A C substitutional on N (site 4 of 4) in rhombohedral GeSi₂N₄ in R3m (1/16 substitution) was studied in WC (remark: doubtful), where its total magnetization of the cell equals 0.375 Bohr magnetons and its highest spin magnetic moment among all atomic sites equals 0.198 Bohr magnetons.

LiZn in Cmmm was studied in PW91, where its DOS within ~0.4 eV of EF equals 0.308 states/eV per atom.

Within PBE, a neutral Pt vacancy in PtHg4 in Im-3m (25-atom cell) is found to have a DOS within ~0.4 eV of EF of 0.339 states/eV per atom.

Within PBEsol, monoclinic GaAgAsBr in Cc is found to have an enthalpy of formation of -0.2 eV atom⁻¹.